Calculations on polar orthorhombic (Pca21) ZrO2 with Nd on 6.25% of the cation sites and compensating vacancies on 1.56% of the O sites (clamped to the polar phase's (001) plane at +2% biaxial strain, in its own lowest orientation, one quasi-random Zr30Nd2O63 cell) with r2SCAN+rVV10 yield an average Bader charge of Nd of 2.21 e, an average Bader charge of Zr of 2.68 e and an average Bader charge of O of -1.35 e.